| Formula | Space group | Theory | Reciprocal screening length [Å⁻¹] |
|---|---|---|---|
| ZnBaSiO4 | No. 173 | a fit to the RPA's screening (on r2SCAN's bands) | 1.36 |
| xenotime YPO4 | - | a fit to the RPA's screening (on r2SCAN's bands) | 1.47 |
| Ag2SrSiS4 | No. 23 | a fit to the RPA's screening (on r2SCAN's bands) | 1.29 |
| LiGe2N3 | No. 36 | a fit to the RPA's screening (on r2SCAN's bands) | 1.39 |
| Au2SrO4 | No. 88 | a fit to the RPA's screening (on r2SCAN's bands) | 1.38 |
| MgZn4S5 | P3m1 | a fit to the RPA's screening (on r2SCAN's bands) | 1.26 |
| Tm2S3 | No. 11 | a fit to the RPA's screening (on r2SCAN's bands) | 1.30 |
| AgAsS | No. 62 | a fit to the RPA's screening (on r2SCAN's bands) | 1.21 |
| wurtzite MgTe | - | a fit to the RPA's screening (on r2SCAN's bands) | 1.09 |
| Al2SrS4 | No. 70 | a fit to the RPA's screening (on r2SCAN's bands) | 1.23 |
| ZnO | No. 216 | a fit to the RPA's screening (on r2SCAN's bands) | 1.38 |
| Ba3BO3As | No. 194 | a fit to the RPA's screening (on r2SCAN's bands) | 1.23 |
| WNb2Ba4O12 | No. 166 | a fit to the RPA's screening (on r2SCAN's bands) | 1.41 |
| BiAg3Se3 | No. 161 | a fit to the RPA's screening (on r2SCAN's bands) | 1.25 |
| AgMg2AlTe4 | I-42m | a fit to the RPA's screening (on r2SCAN's bands) | 1.13 |
| Al8In7Zn8SbO32 | No. 12 | a fit to the RPA's screening (on r2SCAN's bands) | 1.38 |
| CdK2Te2 | No. 72 | a fit to the RPA's screening (on r2SCAN's bands) | 1.10 |
| Mo5Cu4O17 | No. 2 | a fit to the RPA's screening (on r2SCAN's bands) | 1.32 |
| ScBiO4 | No. 13 | a fit to the RPA's screening (on r2SCAN's bands) | 1.38 |
| beta-Ga2Se3 | Cc | a fit to the RPA's screening (on r2SCAN's bands) | 1.19 |
| m-ZrO2 | - | a fit to the RPA's screening (on r2SCAN's bands) | 1.47 |
| ZnCaOS | No. 186 | a fit to the RPA's screening (on r2SCAN's bands) | 1.32 |
| Y2Se3 | No. 70 | a fit to the RPA's screening (on r2SCAN's bands) | 1.20 |